| Compound | Symmetry | System | Theory | Remark | Result |
|---|---|---|---|---|---|
| Au3Cd | Fm-3m | - | LDA | doubtful | mean Fermi velocity 13.87 10⁵ m/s |
| hcp Sr | P6_3/mmc | - | WC | doubtful | mean Fermi velocity 2.364 10⁵ m/s |
| EuGe2-type CaSi2 | P-3m1 | - | GGA-PBE | doubtful | mean Fermi velocity 6.350 10⁵ m/s |
| LuIn3 | Pm-3m | - | GGA-PBEsol | doubtful | mean Fermi velocity 7.378 10⁵ m/s |
| WSb | P6_3/mmc | in the CrSb lattice | GGA-PBE | doubtful | mean Fermi velocity 2.986 10⁵ m/s |
| AuGaNI | R3m | - | GGA-PBEsol | doubtful | mean Fermi velocity 6.132 10⁵ m/s |
| Cu3In | P-3m1 | 4 GPa | PW91 | - | mean Fermi velocity 8.583 10⁵ m/s |
| InGaNSb | P3m1 | (0001) biaxial strain, ε = +2% | GGA-PBE | doubtful | mean Fermi velocity 4.196 10⁵ m/s; energy relative to the unstrained cell 6.931 meV/atom |
| CsCl-type LiAg | Pm-3m | - | PBEsol+U | doubtful | mean Fermi velocity 9.902 10⁵ m/s |
| α′-Ag3In | Pm-3m | at 20 GPa | GGA-PBEsol | - | mean Fermi velocity 13.36 10⁵ m/s; Drude plasma energy (mean over directions) 9.018 eV; resistivity times mean free path, ρλ (mean over directions) 8.324 10⁻¹⁶ Ω m² |
| NiCoO2 | R-3m | (0001) plane strained biaxially by +2.25%, remaining dimensions unchanged | GGA-PBEsol | - | mean Fermi velocity 2.192 10⁵ m/s; energy relative to the unstrained cell 11.27 meV/atom; mean in-plane stress, positive in tension 8.599 GPa |
| hexagonal close-packed Ni | - | -1.6% uniaxial strain parallel to [1-100] | LDA | doubtful | mean Fermi velocity 2.042 10⁵ m/s |
| HfN | P6_3/mmc | - | WC | doubtful | mean Fermi velocity 5.123 10⁵ m/s |
| SbO2Br | P4/mmm | - | GGA-PBEsol | - | mean Fermi velocity 2.384 10⁵ m/s |
| ZnSnN2 | P-6m2 | - | PBE+D3(BJ) | - | mean Fermi velocity 2.829 10⁵ m/s |
| Ru3Rh | Pmm2 | - | LDA | doubtful | mean Fermi velocity 4.744 10⁵ m/s |